Computed values

According to MACE-MPA-0 (machine-learned potential), cubic Cu7Nb in Fm-3m has a bulk modulus K of 136 GPa.
According to r2SCAN, tetragonal Ca2O5Ti2 in P4/mmm (on the lattice of Sr2Ti2O5) has a bulk modulus K of 112 GPa.
At the PET-OMat-S (machine-learned potential) level, monoclinic Co4NiPd5 in P2/m shows a bulk modulus K of 155 GPa.
At the MACE-MPA-0 (machine-learned potential) level, Cu2ZnGeTe4 in Aem2 shows a bulk modulus K of 44 GPa.
According to PBEsol, Cs2CeCl6 in P-3m1 has a bulk modulus K of 14 GPa.
At the PBEsol level, Sc2Cu9Ga in P4/mmm (on the lattice of Sc2Co9Ga) shows a bulk modulus K of 207 GPa.
At the PET-OMat-S (machine-learned potential) level, orthorhombic GePdTi in Pnma shows a bulk modulus K of 151 GPa.
At the rVV10 level, monoclinic CCuNO in Cm shows a bulk modulus K of 21 GPa.